According to PET-MAD-S 1.6 (machine-learned potential), tetragonal Cl₅Cs₂ITe (space group I4mm) has an isotropic shear modulus μ (Hill approximation) of 5.95 GPa, an aggregate Young's modulus Y (VRH) of 15.13 GPa, a highest Γ-point phonon frequency of the simulation cell of 266.0 cm⁻¹, a Poisson's ratio (Voigt–Reuss–Hill average) of 0.271, an aggregate compressional wave velocity V_P of 2.284 km s⁻¹ and a transverse wave speed c_T in a polycrystalline solid of 1.280 km s⁻¹.